AlGaNP (space group Pm) | PET-OMat-S (machine-learned potential) | lowest Γ-point phonon frequency excluding acoustic modes (imaginary reported as negative): 56.74 1/cm
GeNb$_{2}$O$_{6}$ (space group R3, no. 146) | MACE-MPA-0 (machine-learned potential) | lowest Γ-point phonon frequency excluding acoustic modes (imaginary reported as negative): 36.15 1/cm